formula; symmetry; theory; remark; result
BaCaO12Sb4; P-31m; GGA-PBEsol; -; wavenumber of the lowest-lying optical phonon at the Brillouin zone centre (negative if imaginary) 63.45 cm-1
CoNiRuTa; Pmmm; r²SCAN; doubtful: it includes the strain energy of another functional's geometry; enthalpy of formation -0.24 eV/atom